r2SCAN+rVV10 run on T-phase (P4mm) BaTiO3 (001) layer between two grounded Cr (001) contacts, 16 cation planes thick, ending in TiO2 below and BaO above, bcc Cr strained to fit the film, abrupt single-domain model, polarized away from the top interface, planes counted from the interface that the polarization points away from (remark: not checked against measurements) finished: average Bader charge of the cations in cation plane 13 = 1.56 e, average Bader charge of the cations in cation plane 14 = 2.27 e, average Bader charge of the cations in cation plane 15 = 1.57 e, average Bader charge of the cations in cation plane 16 = 1.85 e
RPBE ΔSCF on r2SCAN+rVV10 geometries run on clean (111) surface of rhodium, C atom (in C5H7O2; bonded to 3 H and C; one of 2 alike) of the adsorbed product of the step Cu(acac)2 → Cu(acac)* + acac*, coverage 1.01 per nm² (remark: its lab check passed, but had no case like this; the product may have lower forms) finished: C 1s core-level binding energy (CLBE, Fermi-level reference, aligned to one measured peak) = 284.09 eV
harmonic transition-state theory on r2SCAN+rVV10//rev-vdW-DF2 run on surface dissociation of OH* to H* + O* on Ir(211) precovered by oxygen (9.1 atoms nm⁻²), 1.09 nm² cell (remark: the same calculation in rev-vdW-DF2 missed its lab check on clean surfaces' barriers; the layer rearranges into a lower form than its reference; the layer rearranges into a higher form than its reference, and a lower one may exist; the layer has a lower arrangement that the search missed; the search may have missed a lower arrangement of the layer) finished: 300 °C reverse rate constant per site at unit coverages, log10(k/s⁻¹) = 7.2
DFT (r2SCAN) run on HfZrO4 (Pc), C on O's site next to N on O's site, polar orthorhombic phase, Hf and Zr in alternate (001) planes, charge +3, at a 4-fold site of O and a 3-fold site of O, C1 symmetry (remark: the structure may be metastable in r2SCAN) finished: C–N bond length at the defect = 1.302 Å, total spin magnetic moment = 0 Bohr magnetons
HSE06 on r2SCAN geometries run on a-GaZnO (Ga:Zn = 1:1), Zn atom (neighbours O at 1.97, 2.00 and 2.06 Å; H at 1.58 Å; nearest metal Zn at 2.78 Å; 1.58 Å from the defect) at an O vacancy holding one H (charge +1; as H on metal; the missing O was bonded to 1 Ga and 2 Zn; nearest metals Zn at 1.6 Å, Zn at 1.9 Å, Ga at 2.8 Å, Ga at 3.2 Å and Ga at 3.4 Å) (remark: such values missed their lab check; a learned potential made the glass; includes a lasting rearrangement of the glass) finished: ⁶⁷Zn quadrupolar coupling constant C_Q = -23.2 MHz, EFG asymmetry parameter η = 0.70
hybrid DFT (HSE06) run on monoclinic ZrO2 (#14), La_Zr-V_O associate, charge 0, spin 1/2, on the O site with 3 Zr at a mean 2.09 Å, about C1 symmetry, nucleus: Zr with 7 O at 2.04 to 2.29 Å, 3.46 Å from the atom with the most spin (remark: not checked against measurements) finished: ⁹¹Zr quadrupole coupling constant CQ = -22.3 MHz, EFG asymmetry parameter η = 0.81
r2SCAN+rVV10 run on bulk crystalline HfF4 (C2/c), etch reaction HfF4(s) + 4 NH3(g) → Hf(NH2)4(g) + 4 HF(g) finished: energy of the overall reaction per atom removed = 7.77 eV
PBEsol on r2SCAN+rVV10 geometries run on freestanding (100) film of cubic-phase CeO2 (fluorite, space group Fm-3m) with a thickness of 6 cation layers, with 1 HF taken up on each face per 29 Å² cell (remark: not checked against measurements; sensitive to the arrangement of H) finished: magnitude of the vacuum potential step across the slab = 0.00 eV
rev-vdW-DF2 run on Co(CH2CHCH2)(CO)3 adsorbate on the CoSi(100) slab with mixed Co–Si termination and a pre-existing Co adlayer of 20.5 atoms/nm², 1.56 nm² cell (remark: an adsorbed state may be short-lived; it may split as it lands) finished: sum of net atomic Bader charges over the adsorbate = -1.66 e, adsorbate-induced work function change = 0.04 eV, highest harmonic wavenumber of the adsorbate = 3096 cm^-1
r2SCAN on HSE06 geometries run on alpha-Al2O3 (R-3c), F on O's site next to Mg on Al's site, charge -1, spin 1/2, about C1 symmetry, nucleus: O with 4 Al at 1.82 to 2.04 Å, 2.04 Å from the atom with the most spin (remark: this charge is never the stable one; in a test radical the isotropic part was over 25% off the all-electron value) finished: a_iso(¹⁷O) = -167 MHz, anisotropic ¹⁷O hyperfine coupling constant b (A∥ = a + 2b) = -9.92 MHz
hybrid DFT (HSE06) run on baddeleyite-type HfO2, C_O-Zr_Hf associate, charge +3, spin 1/2, on the O site with 3 Hf at a mean 2.08 Å, about C1 symmetry, nucleus: Hf with 6 O at 2.03 to 2.28 Å and 1 C at 2.45 Å, 2.45 Å from the atom with the most spin (remark: the isotropic part lacks core polarization) finished: isotropic hyperfine coupling constant of ¹⁷⁷Hf = 60.3 MHz, ¹⁷⁷Hf dipolar HFC A_dip (A∥ = A_iso + 2A_dip) = 6.82 MHz
DFT (PBEsol) run on diffusion of the Sc self-interstitial along the Σ3 (112)[1-10] symmetric tilt grain boundary in L12 Al3Sc (remark: not checked against measurements; a path might leave an antisite behind) finished: migration activation energy Ea,m parallel to [1-10] = 2.39 eV
HISS run on N_2O≡Si dangling bond near the Si(001)/Si4O5N2 interface, 1.9 Å into the amorphous Si4O5N2 from interface 1, total charge 0, reaction: Si• + H2S → Si-SH + H (remark: one path at one site in one model; not checked against measurements) finished: EIS − E(DB⁰) − E(H2S, gas) = 0.04 eV, ETS − E(DB⁰) − E(H2S, gas) = 0.71 eV, energy of the final state with respect to the neutral dangling bond plus free H2S = 0.62 eV
r2SCAN+rVV10 run on polar orthorhombic (Pca21) ZrO2 with Zn on 3.12% of the cation sites and compensating vacancies on 1.56% of the O sites, clamped to the polar phase's (001) plane at -2% biaxial strain, in its own lowest orientation, one quasi-random Zr31ZnO63 cell (remark: not checked against measurements) finished: pseudocubic short-axis length = 4.957 Å, intermediate-length cell edge in the pseudocubic setting = 5.158 Å, length of the longest pseudocubic cell edge = 5.286 Å
r2SCAN molecular dynamics run on initially bare W(110), then modified (added O: 1.2 per nm²), recoil ejection of WO from the surface, kick along the outward normal to the group WO as a whole with ligands that it shared with its neighbours, which has 10 W-W and 2 O-W bonds to the surface and whose W lies 1.16 Å below the highest atom, 0.85 nm² cell at 0 K, one trajectory after a recoil of 11.56 eV finished: potential energy gain after 192.46 fs = 10.22 eV, potential energy gain after 267.45 fs = 10.42 eV, potential energy gain after 366.45 fs = 10.38 eV
DFT (r2SCAN) run on a-GaZnO (Ga:Zn = 2:1), Zn atom (bonded to 4 O; 2.44 Å from the defect) at interstitial H (charge -1; as a hydroxyl; nearest metals Ga at 2.4 Å, Zn at 2.4 Å, Zn at 2.5 Å, Ga at 3.0 Å and Ga at 3.4 Å) (remark: not checked against measurements; a learned potential made the glass; metals trap two of the electrons; includes a lasting rearrangement of the glass; without the cell's charged background, about 0.2 eV higher per unit of positive charge; with the core hole its sign may differ) finished: ΔEB(Zn 1s, initial state) with respect to the pristine-film Zn average = 0.53 eV, initial-state Zn 1s core-level shift (CLS) from the same atom's binding energy in the pristine structure = 0.57 eV